Simulation summary

With DFT (r2SCAN), we obtain for In at the coincidence interface of Cu(111) with Al-terminated wurtzite AlN(0001) (most stable site, one solute atom per 0.72 nm², matched at 13:9 surface cells, rotated by 13.9°, AlN strained by -2.2% and -2.2%) (remark: an idealized interface, with no sites tried inside the AlN) a nearest Cu neighbour distance from the In solute of 2.60 Å, a nearest Al neighbour distance from the In solute of 2.86 Å, a nearest N neighbour distance from the In solute of 3.02 Å, a Bader partial charge of the In impurity atom of 0.06 e and an In solute Voronoi volume of 14.0 Å³.